Simulation summary

| Crystal | Space group | Case | Method | Surface energy [J/m2] |
|---|---|---|---|---|
| Mn2CoPb | Imm2 | (110) surface | r²SCAN | 0.79 |